Calculated properties

Q: What does PW91 give for GeSnSi2O8 in Pmmm (remark: doubtful: it includes the strain energy of another functional's geometry)?
A: The excess enthalpy over a mechanical mixture of Pmmm GeSi3O8 and Pmmm GeSn3O8 is 111.5 meV atom⁻¹.